formula & system & theory & remark & result \\
\hline
Cu(P(CH3)3)(acac) adsorbed on Al/Cu-terminated η2-CuAl(001) (axes b < c < a) & acac: acetylacetonate & rev-vdW-DF2 & - & nearest-neighbour Cu_ads–Al_surf distance 2.44 Å; nearest-neighbour distance from adsorbate Cu to surface Cu 2.49 Å; nearest-neighbour O_ads–Al_surf distance 1.83 Å; longest carbon-carbon bond length in the adsorbate 1.49 Å; internal C-O bond length of the adsorbate 1.32 Å; internal Cu-O bond length of the adsorbate 2.21 Å \\
Cu(CF3C(O)CC(CF3)O)(cod) adsorbed on Al/Cu-terminated θ-CuAl2(101) & cod: 1,5-cyclooctadiene & rev-vdW-DF2 & some starts fell apart, so it may be short-lived & nearest-neighbour Cu_ads–Al_surf distance 2.51 Å; nearest-neighbour distance from adsorbate Cu to surface Cu 2.62 Å; nearest-neighbour O_ads–Al_surf distance 1.78 Å; nearest-neighbour C_ads–Al_surf distance 2.02 Å; nearest-neighbour C_ads–Cu_surf distance 2.10 Å; longest carbon-carbon bond length in the adsorbate 1.56 Å \\